Simulation summary

We ran TASK on Sr2ZnO3 (space group Immm) and found that its calculated band gap is 2.12 eV.

When rock-salt titanium monocarbide (space group Fm3̄m) (under uniaxial strain of +1.5% in the [001] direction, other dimensions fixed) is calculated with HSE06, the calculated band gap is 0.00 eV.

When bismuth copper hafnium sulfide (BiCuHfS₄) (space group Imma) is calculated with HSE06, the calculated band gap is 1.17 eV.

We ran M06-2X on MgC2 (space group P42/mnm) (+0.5% biaxial strain in the (001) plane) and found that its calculated band gap is 6.57 eV.

When scandium vanadium boride (ScVB₄) (space group Immm) is calculated with HSE06, the calculated band gap is 0.00 eV.

When copper cobalt germanide (Cu₃Co₄Ge₂) (space group P3̄m1) is calculated with HSE06, the calculated band gap is 0.00 eV.

We ran DD-PBE0 on reidite (ZrSiO4) (space group I41/a) (+1.6% biaxial strain in the (001) plane) and found that its calculated band gap is 6.51 eV. As measured, unstrained ZrSiO4 (amorphous) has a band gap of 6.0 eV.

We ran HSE06 on platinum silicide (Pt₃Si) (space group Pm3̄m) and found that its calculated band gap is 0.00 eV.

We ran LC-ωPBE on ZnTiN2 (space group P3m1) and found that its calculated band gap is 6.87 eV.

We ran HSE06 on intermetallic NiAu₂Zn (space group I4̄m2) and found that its calculated band gap is 0.00 eV.

We ran HSE06 on wurtzite-derived Mg₂SbN₃ (space group Cmc2₁) (under uniaxial strain of -2.4% in the [001] direction, other dimensions fixed) and found that its calculated band gap is 2.75 eV.

We ran optB88-vdW on K₂ZnSnSeTe₃ (space group Cm) and found that its calculated band gap is 0.00 eV.

We ran optB88-vdW on magnesium cadmium sulfide (MgCd₄S₅) (space group R3m) ((112̄0)-plane biaxial strain: -1.2%) and found that its calculated band gap is 1.24 eV.

When La2Zr2O5S2 (space group I4/mmm) (at 6 GPa) is calculated with HSE06, the calculated band gap is 3.14 eV.

When B2 TiRu (strained +2.25% in shear between [001] and [110]) is calculated with PBEsol, the calculated band gap is 0.00 eV. Measurements on unstrained TiRu (B2, Pm-3m) find a band gap of 0 eV (a metal, no gap).

We ran HSE06 on ScCoAl5 (space group P4/mmm) and found that its calculated band gap is 0.00 eV.

When Zr2SnPtS8 (space group P3m1) is calculated with HSE06+D3(BJ), the calculated band gap is 1.34 eV.

We ran HSE06 on fcc Ir (space group Fm-3m) (+1.6% uniaxial strain along [110], other dimensions held) and found that its calculated band gap is 0.00 eV. Measurements on unstrained Ir (fcc, Fm-3m) find a band gap of 0 eV (a metal, no gap).

When CsAuTe3 (space group C2/c) is calculated with LDA, the calculated band gap is 0.72 eV.

When CdGaSbSe (space group R3m) is calculated with r2SCAN, the calculated band gap is 0.56 eV.

We ran PBE0 on 3R-cuprous aluminate and found that its calculated band gap is 4.26 eV.

When MgBeGe2As3P (space group P1) is calculated with DD-RSH-CAM, the calculated band gap is 1.33 eV.

We ran PBEsol on GeSbF5 (space group C2/c) and found that its calculated band gap is 2.48 eV.

We ran DD-RSH-CAM+SOC on rubidium potassium aluminum fluoride (RbKAlF₅) (space group Pmmm) (strained +3% in shear between [010] and [100]) and found that its calculated band gap is 13.47 eV.

When scandium silver silicide (ScAg₂Si₂) (space group I4/mmm) is calculated with HSE06, the calculated band gap is 0.00 eV.

We ran HSE06 on orthorhombic nickel germanide (space group Pnma) ((001)-plane biaxial strain: -1%) and found that its calculated band gap is 0.00 eV.

When LaLi4Ag2 (space group I4/mmm) (on the lattice of LaPd4Ag2) is calculated with HSE06, the calculated band gap is 0.00 eV.

When PNO (space group Cc) ((001)-plane biaxial strain: +1%) is calculated with PBEsol, the calculated band gap is 4.96 eV.

We ran HSE06 on Mg₂Cd₃S₃Se₂ (space group R3m) ((0001)-plane biaxial strain: -1.5%) and found that its calculated band gap is 1.86 eV.

We ran evGW@r2SCAN on rubidium potassium rhenium oxide (RbK₂ReO₄) (space group I4̄) and found that its calculated band gap is 5.63 eV.

We ran r2SCAN on BeTe (beryllium telluride) (space group P4₂/mnm) and found that its calculated band gap is 2.31 eV. When BeTe (F-43m) is measured, the band gap is 2.8 eV.

When Ga₆PN₃Sb₂ (space group Cm) is calculated with HISS+SOC, the calculated band gap is 0.00 eV.